First-principles data

* Al,Ti-codoped polar orthorhombic (Pca2_1) ZrO2 with Al on 12.5% and Ti on 6.25% of the cation sites and compensating vacancies on 3.12% of the O sites, stress-free, one quasi-random Zr26Al4Ti2O62 cell: PBEsol (remark: not checked against measurements) mean optical permittivity 5.29
* gas-phase dissociation ZnEt(NCO)⁻ → Zn(NCO)⁻ + C2H5: ωB97M-V//ωB97X-D3(BJ) (remark: not checked against measurements) dissociation energy at 0 K 1.08 eV
* low-density amorphous InGaZnO4 (5.24 g/cm³), In atom (neighbours O at 2.15, 2.23, 2.25, 2.30 and 2.47 Å; H at 1.75 Å; nearest metal Zn at 2.96 Å; 1.75 Å from the defect) at interstitial H (charge -1; as H on metal; nearest metals In at 1.7 Å, Ga at 2.7 Å, Zn at 3.0 Å, Zn at 3.3 Å and Ga at 3.5 Å): r2SCAN (remark: such values missed their lab check, which had only other elements; a learned potential made the glass; usually not the lowest form at this charge; the sign means little, as η is near 1) quadrupole coupling C_Q of ¹¹⁵In -315 MHz, field-gradient asymmetry η 0.95
* a shorted capacitor of wurtzite AlN (0001) between Al(111) electrodes, 6 cation planes thick, fcc Al strained to fit the film, abrupt single-domain model: LDA on r2SCAN+rVV10 geometries (remark: the same calculation in HSE06 missed its lab check; the film is so thin that its interfaces distort its middle; an electrode reconstructed) electron barrier (interface that the polarization points away from) 1.91 eV, electron barrier (interface that the polarization points toward) 1.98 eV, hole barrier (interface that the polarization points away from) 2.41 eV, hole barrier (interface that the polarization points toward) 2.34 eV